Computed values

| Crystal | Space group | Method | E_form [eV per atom] |
|---|---|---|---|
| TiSiAs | P4/nmm | r²SCAN | -0.66 |